Compound & Space group & Case & Theory & Remark & Result & experimental value \\
\hline
monoclinic Ga$_2$InSe$_3$ & C2/m, no. 12 & - & rev-vdW-DF2 & - & heat of formation -0.50 eV per atom & - \\
trigonal Hf$_4$S$_5$Se$_5$Zr & P3m1, no. 156 & - & r2SCAN+D3(BJ) & - & directional harmonic mean hole mass ⟨1/m$_h$*⟩⁻¹ 0.285 m_e & - \\
cubic O$_2$Sn & Fd$\bar{3}$m, no. 227 & -3.6% axial strain in the [110] direction & HSE06 hybrid DFT & - & theoretical minimum vertical band gap 3.690 eV; elastic strain energy 10.49 meV atom⁻¹; uniaxial stress (tension positive) -6.138 GPa & O2Sn (P42/mnm): band gap = 3.6 eV (n-type) \\
monoclinic Ge$_2$S$_3$Sn$_2$Te & Cm, no. 8 & - & HSE03 & - & theoretical minimum vertical band gap 0.355 eV & - \\
orthorhombic AsK$_2$Li$_4$Sb & Pmm2, no. 25 & - & r2SCAN meta-GGA & - & unit-cell edge length a 4.594 angstrom; b lattice parameter 6.891 angstrom; c-axis lattice parameter 6.408 angstrom; ρ 2.477 g/cm³; mean NN distance 2.800 angstrom; shortest K nearest-neighbour distance 3.386 angstrom & - \\
monoclinic C$_{12}$H$_{30}$I$_4$N$_2$ & C2/m, no. 12 & under 1.5 GPa & HSE06 hybrid DFT & - & theoretical bandgap energy 2.84 eV & - \\
orthorhombic C$_4$HfSi$_3$ & Amm2, no. 38 & Pm ordered phase & evGW0@r2SCAN & - & median of the energy distribution of optical transitions 6.293 eV & - \\
trigonal ordered GaP$_{0.5}$Sb$_{0.5}$ & P3m1, no. 156 & - & AM05 & doubtful: it includes the strain energy of another functional's geometry & heat of formation -0.18 eV per atom & - \\